At the BEEF-vdW on rescaled rev-vdW-DF2 geometries level, O in place of one Al atom in the top plane of the Al-terminated NiAl(100) surface (O relaxes off the site) (remark: the same calculation in rev-vdW-DF2 missed its lab check on pure metals; the clean slab may be magnetic; metastable, as the impurity lies over 1 eV lower away from the site) shows a reaction energy for substituting O for Al, consuming H2O(g) and releasing H2(g) and Al(s) of 1.08 eV.
At the PBEsol ΔSCF on r2SCAN+rVV10 geometries level, a C atom (in C6H6N; bonded to N and 2 C, and to W of the surface) of the adsorbed product of the step aniline → NHPh* + H* (aniline dissociates at a bond to H) on bare W(110) slab (adsorbed at a surface density of 0.88 × 10¹⁴ per cm²) (remark: not checked against measurements; the product may have lower forms) shows a core-level C 1s binding-energy shift (relative to C bonded to N and 2 C in gaseous aniline, after adding the adsorbate-free surface's work function) of -1.00 eV.